Task: estimate the r2SCAN+rVV10 shifted to the HSE06 gap result for C11H10Cl2N4OZn in Fdd2, no. 43.
Answer: onset of direct absorption at 1 per μm 4.46 eV, theoretical onset above band gap 0.00 eV, onset of direct absorption at 10 per μm 4.53 eV, direct absorption at 589 nm 0.00 per μm and efficiency of an ideal solar cell 0.5 μm thick by direct absorption 0.0 %

Q: What does DFT-r2SCAN give for Sm2B4O9 in P-1, no. 2?
A: The electron mass (at 12° from [1−10]) is 4.3 m_e, the electron mass (at 18° from [110]) is 4.4 m_e and the electron mass (at 5° from c) is 14 m_e.

Q: What does DFT-r2SCAN give for MgTiCoPt in F-43m, no. 216?
A: The largest spin moment within a sphere is 1.57 μB.

Q: What does DFT-r2SCAN give for La4Ni13C4 in Cmmm, no. 65?
A: The absorption of a small sphere in water (400 to 700 nm) is 16 μm²/μm³ and the absorption of a small sphere in water (700 to 1350 nm) is 5.7 μm²/μm³.